Computed values

B2GP-PLYP-D3(BJ)//ωB97X-D3(BJ) run on gas-phase dissociative electron attachment e⁻ + WOCl4(NHMe2) → WOCl3(NHMe2) + Cl⁻ (remark: not checked against measurements) finished: thermochemical threshold energy at 0 K = -1.04 eV
r²SCAN-D4//ωB97X-D3(BJ) run on dissociative electron capture by gaseous HfCl(NH3) to form the HfCl⁻ anion and neutral NH3 (remark: not checked against measurements) finished: thermochemical threshold energy at 0 K = 0.59 eV
ωB97M-V//ωB97X-D3(BJ) run on SiF2 + F⁻ channel of DEA to gaseous SiF3 (remark: not checked against measurements) finished: thermochemical threshold energy at 0 K = 0.94 eV
B2GP-PLYP-D3(BJ)//ωB97X-D3(BJ) run on gas-phase electron-impact dissociative ionization e + BCl2(NH2) → BCl(NH2)⁺ + Cl + 2e (remark: not checked against measurements) finished: thermochemical threshold energy at 0 K = 11.90 eV
ωB97M-V//ωB97X-D3(BJ) run on gas-phase dissociative electron attachment e⁻ + Me2C=CH2 → CH3C(CH2)2⁻ + H, parent molecule: isobutene (remark: not checked against measurements) finished: thermochemical threshold energy at 0 K = 3.26 eV
PBE0-D3(BJ)//ωB97X-D3(BJ) run on gas-phase dissociative electron attachment e⁻ + InMe2(NHMe) → InMe2 + NHMe⁻ (remark: not checked against measurements) finished: thermochemical threshold energy at 0 K = 2.52 eV
ωB97M-V//ωB97X-D3(BJ) run on electron-induced cleavage of a free Hf(OH)3 molecule into neutral Hf(OH)2, the OH⁺ fragment ion and 2 outgoing electrons (remark: not checked against measurements) finished: thermochemical threshold energy at 0 K = 18.31 eV
r²SCAN-D4//ωB97X-D3(BJ) run on the gas-phase dissociative ionization e⁻ + ZnCl(acac) → Zn(acac) + Cl⁺ + 2 e⁻, acac: acetylacetonato (remark: not checked against measurements) finished: thermochemical threshold energy at 0 K = 17.59 eV
ωB97M-V//ωB97X-D3(BJ) run on gas-phase dissociative electron attachment e⁻ + Ru(CO)4(thf) → Ru(CO)3(thf)⁻ + CO, thf: tetrahydrofuran (remark: not checked against measurements) finished: thermochemical threshold energy at 0 K = 0.40 eV
CCSD(T)//ωB97X-D3(BJ) run on the gas-phase dissociative electron attachment e⁻ + GeCl3 → GeCl2 + Cl⁻ (remark: not checked against measurements) finished: thermochemical threshold energy at 0 K = -1.64 eV
PBE0-D3(BJ)//ωB97X-D3(BJ) run on F-loss channel forming Al(OH)2⁻ in DEA to gaseous AlF(OH)2 (remark: not checked against measurements) finished: thermochemical threshold energy at 0 K = 5.15 eV
B2GP-PLYP-D3(BJ)//ωB97X-D3(BJ) run on gas-phase dissociative electron attachment e⁻ + GeCl4(PMe3) → GeCl3(PMe3)⁻ (as loosely held pieces) + Cl (remark: not checked against measurements) finished: thermochemical threshold energy at 0 K = 0.11 eV
r²SCAN-D4//ωB97X-D3(BJ) run on gas-phase electron-impact dissociative ionization e + SiHClI → SiClI⁺ + H + 2e (remark: not checked against measurements) finished: thermochemical threshold energy at 0 K = 11.09 eV
CCSD(T)//ωB97X-D3(BJ) run on the gas-phase dissociative ionization e⁻ + Ta(NEtMe) → Ta⁺ + NEtMe + 2 e⁻ (remark: not checked against measurements; an atom's spin-orbit lowering may be too small) finished: thermochemical threshold energy at 0 K = 11.17 eV
CCSD(T)//ωB97X-D3(BJ) run on the gas-phase dissociative ionization e⁻ + SiMe2I → SiMeI⁺ + CH3 + 2 e⁻ (remark: not checked against measurements) finished: thermochemical threshold energy at 0 K = 10.67 eV
r²SCAN-D4//ωB97X-D3(BJ) run on the gas-phase dissociative ionization e⁻ + Si2Cl6 → SiCl3⁺ + SiCl3 + 2 e⁻ (remark: not checked against measurements) finished: thermochemical threshold energy at 0 K = 10.98 eV
ωB97M-V//ωB97X-D3(BJ) run on the gas-phase dissociative ionization e⁻ + C5F12 → CF3CF2CF2CF2CF2 + F⁺ + 2 e⁻, parent molecule: perfluoropentane finished: thermochemical threshold energy at 0 K = 22.74 eV
r²SCAN-D4//ωB97X-D3(BJ) run on gas-phase electron-impact dissociative ionization e + RuF6 → RuF5⁺ + F + 2e (remark: not checked against measurements) finished: thermochemical threshold energy at 0 K = 14.11 eV
r²SCAN-D4//ωB97X-D3(BJ) run on F-loss channel forming InHF⁻ in DEA to gaseous InHF2 (remark: not checked against measurements) finished: thermochemical threshold energy at 0 K = 2.82 eV
CCSD(T)//ωB97X-D3(BJ) run on gas-phase dissociative ionization e⁻ + SnMe2(vinyl) → SnMe(vinyl) + CH3⁺ + 2 e⁻ (remark: not checked against measurements) finished: thermochemical threshold energy at 0 K = 11.39 eV
ωB97M-V//ωB97X-D3(BJ) run on gas-phase dissociative electron attachment e⁻ + Zr(iPr)Cl3 → ZrCl3 + iPr⁻ (remark: not checked against measurements) finished: thermochemical threshold energy at 0 K = 2.94 eV
r²SCAN-D4//ωB97X-D3(BJ) run on electron-induced cleavage of a free Si(CF3)F molecule into neutral SiF, the CF3⁺ fragment ion and 2 outgoing electrons (remark: not checked against measurements) finished: thermochemical threshold energy at 0 K = 11.89 eV
ωB97M-V//ωB97X-D3(BJ) run on the gas-phase dissociative ionization e⁻ + InCl2(NMe2) → InCl2⁺ + NMe2 + 2 e⁻ (remark: not checked against measurements) finished: thermochemical threshold energy at 0 K = 10.46 eV
r²SCAN-D4//ωB97X-D3(BJ) run on the gas-phase dissociative ionization e⁻ + InH2F → InHF⁺ + H + 2 e⁻ (remark: not checked against measurements) finished: thermochemical threshold energy at 0 K = 10.59 eV
PBE0-D3(BJ)//ωB97X-D3(BJ) run on the gas-phase dissociative ionization e⁻ + NbBr3 → NbBr2⁺ + Br + 2 e⁻ (remark: not checked against measurements) finished: thermochemical threshold energy at 0 K = 11.55 eV
ωB97M-V//ωB97X-D3(BJ) run on gas-phase dissociative electron attachment e⁻ + SiCl2(NMe2)2 → SiCl(NMe2)2 + Cl⁻ (remark: not checked against measurements) finished: thermochemical threshold energy at 0 K = 1.44 eV
ωB97M-V//ωB97X-D3(BJ) run on gas-phase dissociative ionization e⁻ + GaMe2(NMe2) → GaMe(NMe2)⁺ + CH3 + 2 e⁻ (remark: not checked against measurements) finished: thermochemical threshold energy at 0 K = 9.38 eV
ωB97M-V//ωB97X-D3(BJ) run on Cl-loss channel forming GeI3⁻ in DEA to gaseous GeClI3 (remark: not checked against measurements) finished: thermochemical threshold energy at 0 K = -0.31 eV
r²SCAN-D4//ωB97X-D3(BJ) run on gas-phase ion-pair formation e⁻ + GaMe(hfac) → GaMe⁺ + hfac⁻ + e⁻, hfac: hexafluoroacetylacetonato (remark: not checked against measurements) finished: thermochemical threshold energy at 0 K = 7.21 eV
B2GP-PLYP-D3(BJ)//ωB97X-D3(BJ) run on gas-phase dissociative ionization e⁻ + SnMe3(CH2SiMe3) → SnMe2(CH2SiMe3)⁺ + CH3 + 2 e⁻ (remark: not checked against measurements) finished: thermochemical threshold energy at 0 K = 8.87 eV
ωB97M-V//ωB97X-D3(BJ) run on gas-phase dissociative ionization e⁻ + Ni(CNMe) → Ni⁺ + CNMe + 2 e⁻, CNMe: methyl isocyanide (remark: not checked against measurements; unsure, as CCSD(T) disagrees) finished: thermochemical threshold energy at 0 K = 8.73 eV
PBE0-D3(BJ)//ωB97X-D3(BJ) run on gas-phase dissociative ionization e⁻ + SeH(OMe) → Se(OMe) + H⁺ + 2 e⁻ (remark: not checked against measurements) finished: thermochemical threshold energy at 0 K = 16.51 eV